Calculated properties

r2SCAN+rVV10 predicts that PbSiO3 [Pmmn] has a formation energy per atom of -2.0 eV atom⁻¹. In experiments on PbSiO3 (alamosite, P2/c), the formation enthalpy is -273.83 kcal/mol.